Simulation summary

r²SCAN-D4//rev-vdW-DF2 run on solid Ir(C11H18P)(CO) (C11H18P has SMILES CCP(CC)CCc1cc[cH-]c1), molecular crystal, space group Pna21, 4 formula units per primitive cell, hypothetical packing copied from the Rh analogue (remark: the same calculation in rev-vdW-DF2 missed its lab check on differences between like compounds) finished: energy of sublimation in the static-lattice approximation = 113.8 kJ mol⁻¹, ΔH_sub(298 K) estimated as ΔE_static − 2RT = 108.9 kJ mol⁻¹, D4 contribution to ΔE_sub (static) = 65.3 kJ mol⁻¹
PBE0-D4//rev-vdW-DF2 run on sublimation In2(C7H13N2)2(Me)4(s) → In2(C7H13N2)2(Me)4(g) (C7H13N2 has SMILES CC(C)[N-]C1=NCCC1), molecular crystal, space group P21/c, Z = 2 in the primitive cell, hypothetical structure based on the Al analogue (remark: the same calculation in rev-vdW-DF2 missed its lab check on differences between like compounds; the real compound may be bridged, and far less volatile) finished: energy of sublimation in the static-lattice approximation = 123.4 kJ mol⁻¹, ΔH_sub(298 K) estimated as ΔE_static − 2RT = 118.4 kJ mol⁻¹, D4 contribution to ΔE_sub (static) = 137.3 kJ mol⁻¹
PBE0-D4//rev-vdW-DF2 run on solid Sn(C6H10NS2)2(C4H9)2 (C6H10NS2 has SMILES S=C([S-])N1CCCCC1, C4H9 has SMILES [CH2-]CCC), C2/c phase, molecular solid, 2 formula units in each primitive cell (remark: the same calculation in rev-vdW-DF2 missed its lab check on differences between like compounds) finished: energy of sublimation in the static-lattice approximation = 163.8 kJ mol⁻¹, ΔH_sub(298 K) estimated as ΔE_static − 2RT = 158.9 kJ mol⁻¹, D4 contribution to ΔE_sub (static) = 161.3 kJ mol⁻¹
PBE0-D4//rev-vdW-DF2 run on crystalline Ti(C12H23P)2Cl4 (C12H23P SMILES: C1CCC(PC2CCCCC2)CC1), P21/c phase, molecular solid, 2 formula units in each primitive cell (remark: the same calculation in rev-vdW-DF2 missed its lab check on differences between like compounds) finished: energy of sublimation in the static-lattice approximation = 173.5 kJ mol⁻¹, ΔH_sub(298 K) estimated as ΔE_static − 2RT = 168.5 kJ mol⁻¹, D4 contribution to ΔE_sub (static) = 194.4 kJ mol⁻¹
PBE0-D4//rev-vdW-DF2 run on the sublimation 1/2 Al2(dmap)2(Me)4(s) → AlC7H18NO(g), molecular crystal, space group P21/c, 4 formula units per primitive cell, hypothetical packing copied from the In analogue, an ordered model of a disordered crystal (remark: the same calculation in rev-vdW-DF2 missed its lab check on differences between like compounds) finished: energy of sublimation in the static-lattice approximation = 115.0 kJ mol⁻¹, ΔH_sub(298 K) estimated as ΔE_static − 2RT = 110.0 kJ mol⁻¹
r²SCAN+rVV10//rev-vdW-DF2 run on the sublimation 1/2 Zn2(C6H10NS2)4(s) → ZnC12H20N2S4(g) (C6H10NS2 has SMILES S=C([S-])N1CCCCC1), molecular crystal, space group P-1, 1 formula unit per primitive cell (remark: the same calculation in rev-vdW-DF2 missed its lab check on differences between like compounds) finished: energy of sublimation in the static-lattice approximation = 174.5 kJ mol⁻¹, ΔH_sub(298 K) estimated as ΔE_static − 2RT = 169.5 kJ mol⁻¹
PBE0-D4//rev-vdW-DF2 run on solid W(C11H19N2)2(NtBu)2 (C11H19N2 has SMILES CC(C)(C)c1cc(C(C)(C)C)[n-]n1), P21/c phase, molecular solid, 4 formula units in each primitive cell (remark: the same calculation in rev-vdW-DF2 missed its lab check on differences between like compounds) finished: energy of sublimation in the static-lattice approximation = 125.4 kJ mol⁻¹, ΔH_sub(298 K) estimated as ΔE_static − 2RT = 120.5 kJ mol⁻¹, D4 contribution to ΔE_sub (static) = 154.5 kJ mol⁻¹
rev-vdW-DF2 run on solid Mo(C5H5)(CO)3H, molecular crystal, space group P21/c, 4 formula units per primitive cell (remark: this method missed its lab check on differences between like compounds; this functional's sublimation energies depend on the pseudopotentials) finished: energy of sublimation in the static-lattice approximation = 85.8 kJ mol⁻¹, ΔH_sub(298 K) = 80.4 kJ mol⁻¹, negative of the intermolecular lattice energy = 86.7 kJ mol⁻¹, ΔE_intra (crystal conformation → relaxed gas-phase conformation) = -0.9 kJ mol⁻¹
PBE0-D4//rev-vdW-DF2 run on solid Zr(C11H19NSi)Cl2 (C11H19NSi has SMILES CC(C)(C)[N-][Si](C)(C)c1ccc[cH-]1), ordered P-1 representation of a disordered molecular crystal, 2-formula-unit primitive cell, hypothetically packed as in the analogous Ti compound (remark: the same calculation in rev-vdW-DF2 missed its lab check on differences between like compounds) finished: energy of sublimation in the static-lattice approximation = 93.7 kJ mol⁻¹, ΔH_sub(298 K) estimated as ΔE_static − 2RT = 88.7 kJ mol⁻¹, D4 contribution to ΔE_sub (static) = 95.8 kJ mol⁻¹
rev-vdW-DF2 run on solid Mo(C15H22)(CO)3 (C15H22 has SMILES Cc1ccc2c(c1)C(C)(C)CCCC2C), molecular crystal, space group P212121, 4 formula units per primitive cell, hypothetical packing copied from the Cr analogue (remark: this method missed its lab check on differences between like compounds; this functional's sublimation energies depend on the pseudopotentials) finished: energy of sublimation in the static-lattice approximation = 129.0 kJ mol⁻¹, ΔH_sub(298 K) estimated as ΔE_static − 2RT = 124.0 kJ mol⁻¹, negative of the intermolecular lattice energy = 134.0 kJ mol⁻¹, ΔE_intra (crystal conformation → relaxed gas-phase conformation) = -5.0 kJ mol⁻¹
rev-vdW-DF2 run on solid Ga(C3H9As)Br3 (C3H9As has SMILES C[As](C)C), molecular crystal, space group P21/m, 2 formula units per primitive cell (remark: this method missed its lab check on differences between like compounds; this functional's sublimation energies depend on the pseudopotentials) finished: energy of sublimation in the static-lattice approximation = 114.8 kJ mol⁻¹, ΔH_sub(298 K) = 110.5 kJ mol⁻¹, negative of the intermolecular lattice energy = 130.0 kJ mol⁻¹, ΔE_intra (crystal conformation → relaxed gas-phase conformation) = -15.2 kJ mol⁻¹
PBE0-D4//rev-vdW-DF2 run on solid Al2(C12H18N2O2)(Me)4 (C12H18N2O2 has SMILES CC([O-])=CC(C)=NCCN=C(C)C=C(C)[O-]), molecular crystal, space group P-1, Z = 1 in the primitive cell (remark: the same calculation in rev-vdW-DF2 missed its lab check on differences between like compounds) finished: energy of sublimation in the static-lattice approximation = 141.4 kJ mol⁻¹, ΔH_sub(298 K) = 136.3 kJ mol⁻¹, D4 contribution to ΔE_sub (static) = 150.9 kJ mol⁻¹